Computed values

Calculations on PdB<sub>4</sub> (space group R-3m) with HSE06 yield a density of states within about 0.2 eV of the Fermi level of 0.086 states/eV per atom.
With HSE06, we obtain for Na<sub>2</sub>CuRhCl<sub>6</sub> (space group R3) a lowest optical phonon at the zone centre (negative if imaginary) of 63.43 cm⁻¹.